Ba5BeB2N6 in P4/mmm was studied in r2SCAN+rVV10, where its G-modulus equals 33 GPa and its E-modulus equals 85 GPa.

CuTi$_{3}$Si$_{3}$ in Cmcm was studied in r²SCAN, where its magnetic moment equals 0.00 μB/atom.

Within r²SCAN, TiHf$_{2}$O$_{6}$ in P2$_{1}$/c is found to have a crystal density of 8.43 g/cm³ and a cohesive energy per atom of 7.44 eV/atom.

Within r²SCAN, rock-salt CaO in Fm-3m is found to have an E$_{b}$ (hydrogenic donor) of 66.25 meV, a hydrogenic donor radius of 7.6 Å and a static dielectric constant for point-charge screening of 14.0.

RhY$_{4}$Se$_{3}$ in I4/mmm was studied in r²SCAN (remark: the magnetic order is undecided), where its magnetic moment equals 0.13 μB/atom.

Ca$_{5}$Mg$_{4}$As$_{6}$O$_{24}$ in I4$_{1}$22 was studied in r²SCAN, where its calculated E$_{gap}$ equals 3.95 eV.

Within HSE, Cu2Zn5BeAl2Se4S6 in C2 is found to have a calculated E$_{g}$^dir of 2.84 eV, a crystal density of 4.25 g/cm³ and a decomposition energy ΔE$_{d}$ (compound minus competing phases) of 28 meV atom⁻¹.

Within r2SCAN+rVV10, Sr4YAlO6Cl2 in Pmma is found to have a decomposition energy ΔE$_{d}$ (compound minus competing phases) of 32 meV atom⁻¹.

Within r2SCAN+D4, the (211) HgK$_{2}$O$_{2}$ surface in I4/mmm is found to have a surface formation energy of 0.36 J/m^2.

Within r2SCAN+U+rVV10, Co$_{5}$K$_{3}$O$_{10}$ in C222$_{1}$ is found to have an atomic volume of 11.8 Å³/atom.

Within r2SCAN+rVV10, the (100) Al$_{2}$SrO$_{4}$ surface in P2$_{1}$ (remark: from the mean of two faces 1.4 eV apart; about 0.6 eV more on a face of like energy) is found to have an ionization potential (semilocal DFT) of 6.58 eV and an electron affinity at the semilocal level of 1.68 eV.

Ta$_{2}$Pb$_{2}$O$_{7}$ in R$\bar{3}$m was studied in r²SCAN, where its E$_{f}$ equals -2.47 eV/atom.

Within HSE06+D3, Ga$_{2}$GeTe in I$\bar{4}$2d is found to have an E$_{f}$ of -0.21 eV/atom.

Within r²SCAN, Pd$_{9}$Si$_{2}$ in Pnma is found to have a calculated E$_{gap}$ of 0.00 eV.

Within HSE06+D3, AlBePTe in R3m is found to have an E$_{f}$ of -0.55 eV/atom.

Experiment gives NbSe2 (P63/mmc) a density of 6.28 g/cm³. 2H-NbSe$_{2}$ (spin polarization neglected) was studied in r²SCAN, where its crystal density equals 6.02 g/cm³, its cohesive energy per atom equals 4.82 eV/atom and its DOS at E$_{F}$ equals 0.937 per eV per atom.

A neutral oxygen-site vacancy in MoHgO$_{4}$ in C2/c (O-rich conditions) was studied in r2SCAN+U, where its formation enthalpy equals 3.08 eV.

The (0001) surface of AlB2-type ScB2 in P6/mmm was studied in r²SCAN, where its surface formation energy equals 3.44 J/m^2.

In the lab, MoSrO3 (Pm-3m) shows a formation enthalpy of -306 kcal/mol, or -2.65 eV/atom (298 K). MoSrO$_{3}$ in C2/m was studied in r2SCAN+U, where its E$_{f}$ equals -2.63 eV/atom.

Within r²SCAN, the (100) Al$_{2}$Ca$_{3}$Ge$_{3}$O$_{12}$ surface in Ia$\bar{3}$d (remark: may be polar) is found to have a surface formation energy of 1.58 J/m^2.

As measured, Ta (bcc, Im-3m) has a mean surface energy of 2.9 J/m² (best value, extrapolated to 0 K). the (210) beta-Ta surface in P4$_{2}$/mnm was studied in r²SCAN, where its surface formation energy equals 2.85 J/m^2.

Within r2SCAN+rVV10, NH4Be2(BO3)F2 in R3 is found to have a magnetic moment of 0.00 μB/atom.

Within r²SCAN, SnCuNaTe$_{2}$ in Pnma is found to have a magnetic moment of 0.00 μB/atom.

Ni$_{6}$MoNb in P$\bar{6}$m2 was studied in a learned potential, on a structure that the potential relaxed and DFT didn't, where its equilibrium volume V$_{0}$ from ML force field relaxation only (no DFT relaxation) equals 11.86 Å³/atom, its MLIP formation energy (MLIP-relaxed structure, no DFT relaxation) equals -0.136 eV/atom and its MLIP energy above competing phases (MLIP-relaxed structure, no DFT relaxation) equals 39 meV atom⁻¹.